Computed values

Q: What does LDA give for TaWS3Te (space group P3m1)?
A: The density of states within about 0.2 eV of the Fermi energy is 0.433 states/eV per atom.

Task: estimate the PBE+D3 result for CdZnO2 (space group P3m1) (+2% biaxial strain in the (0001) plane).
Answer: strain energy per atom 4.492 meV atom⁻¹ and average in-plane stress (tensile positive) 2.644 GPa

Task: estimate the GGA-PBEsol result for Co3Fe (space group C2/m) (+2.4% biaxial strain in (001), no Poisson relaxation).
Answer: net magnetization 1.9 μ_B/atom

Q: What does GGA-PBE give for TiSiC2 (space group Cm) (at 3 GPa)?
A: The V/N is 12 A^3/atom.

Q: What does GGA-PBEsol give for Ga6AlSb7 (space group Imm2) (at 1.5 GPa)?
A: The V/N is 28 A^3/atom.

Experimentally, AsF5 (P63/mmc) has a = 5.765, c = 6.419 Å (hexagonal).
Q: What does r²SCAN+D3(BJ) give for AsF5 (space group P63/mmc) (remark: doubtful)?
A: The lattice parameter a is 5.575 angstrom and the length of lattice vector c is 6.136 angstrom.

Task: estimate the GGA-PBE result for a sheet of Sn2PtS5Se (remark: doubtful).
Answer: IP 6.7 eV

Task: estimate the GGA-PBE result for MnPtAs (space group F-43m) (ferromagnetic (001) sheets with alternating magnetization) (remark: doubtful: it includes the strain energy of another functional's geometry).
Answer: energy difference ΔE with respect to the ferromagnetically initialised state 122.5 meV per Mn atom